Calculated properties

amorphous In-Ga-Zn-O (In:Ga:Zn = 4:2:3), Ga atom (bonded to 5 O; to 4 O without the defect; 3.50 Å from the defect) at an O vacancy (charge +2; the missing O was bonded to 4 In; nearest metals In at 2.3 Å, In at 2.3 Å, In at 2.6 Å, In at 2.6 Å and In at 3.3 Å) by DFT (r2SCAN) (remark: not checked against measurements; a learned potential made the glass; without the cell's charged background, about 0.2 eV higher per unit of positive charge; with the core hole its sign may differ) → initial-state chemical shift of the Ga 1s binding energy from its mean in the defect-free film 0.20 eV, initial-state Ga 1s core-level binding energy shift relative to the same atom in the defect-free structure 0.15 eV
12-formula-unit anatase TiO₂ cell containing 1 Mg_Ti and 1 oxygen vacancy (V_O), lowest arrangement found, stress-free, space group P1, the ideal anatase cell's axes a ≤ b, single domain at 0 K and fixed strain by DFT (LDA) (remark: the same calculation in r2SCAN+rVV10 missed its lab check) → ΔD/(ε0 ΔE) along a between E = ±1 MV/cm 38.6, field-induced polarization along a at 1 MV/cm (stiffer sense) 3.29 μC cm⁻², capacitive energy density at an a-axis electric field of 1 MV/cm with the stiffer polarity 1.64 J/cm³, field-induced polarization along a at 1 MV/cm (softer sense) 3.36 μC cm⁻², energy storage density at 1 MV/cm along the a axis, in the softer sense 1.69 J/cm³
gaseous Ph, name: phenyl radical by ωB97M-V without VV10//ωB97X-D3(BJ) → permanent dipole moment (PDM) 0.87 D
CH₃C(C)CH* dissociation into CH₃CC* and CH* on the Al/Ni-terminated NiAl(110) surface by harmonic transition-state theory on r²SCAN+rVV10//rev-vdW-DF2 (remark: the same calculation in rev-vdW-DF2 missed its lab check on barriers) → log10 of the forward rate coefficient in s⁻¹ at 200 °C 1.9, log10 of the forward rate coefficient in s⁻¹ at 300 °C 3.9, log10 of the forward rate coefficient in s⁻¹ at 400 °C 5.3, log10 of the reverse rate constant in s⁻¹ at 300 °C, per site at unit coverages 3.5